{"compound": "ordered CaLaIr₄As₃.₅P₀.₅", "space_group": "I4mm, No. 107", "method": "PBEsol", "remark": "doubtful: the cell and its end members may not have kept one structure", "enthalpy of mixing ΔH_mix from the P4/mmm end members CaLaIr₄P₄ and CaLaIr₄As₄ [meV atom⁻¹]": -3.242}